Computed values

PBE+U run on FeCrLu2O6 in P2_1/c finished: maximum spin magnetic moment on a single atom = 4.270 Bohr magnetons
PBE+U run on rutile-type nickel fluoride (remark: not the ground state) finished: maximum spin magnetic moment on a single atom = 1.836 Bohr magnetons; vs lab value: ordered moment 2 μB (rutile, for Ni)